Crystal, Space group, System, Method, Result
trigonal Hg3Zn5S8, P3m1, "biaxial ε∥ = +3%, (0001) plane", Stillinger-Weber (force field), strain energy 16.59 meV per atom; half-trace of the in-plane stress tensor (compression negative) 4.035 GPa
orthorhombic KLaTi2O6, Amm2, "biaxial ε∥ = -0.5%, (001) plane", PET-OMAD-S (machine-learned potential), strain energy 0.657 meV per atom; half-trace of the in-plane stress tensor (compression negative) -1.735 GPa
ScTaO4, P-1, "+1.5% uniaxial strain along [100], other dimensions held", DFT (PBEsol), "strain energy 2.119 meV per atom; uniaxial stress (+ tensile, − compressive) 4.691 GPa"
monoclinic SrHfNi4Si4, C2/m, "biaxial ε∥ = +3%, (010) plane", MACE-MPA-0 (machine-learned potential), strain energy 17.04 meV per atom; half-trace of the in-plane stress tensor (compression negative) 5.827 GPa